Computed values

PET-OMat-S+D3(BJ) (machine-learned potential) gives Mg₄BiPN₆ (Cm, no. 8) a bulk modulus of 125 GPa.
SevenNet-0 (machine-learned potential) gives Sr2BaAl (P4mm) a bulk modulus of 17 GPa.
DFT (LDA) gives CaAg₂GeS₄ (I222, no. 23) a bulk modulus of 59 GPa.
SevenNet-l3i5+D3(BJ) (machine-learned potential) predicts that La₃YO₄Br₂I₂ (I4mm, no. 107) has a bulk modulus of 31 GPa.